crystal  space group  functional  volume [Å³/atom]
Li₂HgSiS₂Se₂  C2, No. 5  DFT (LDA)  21.1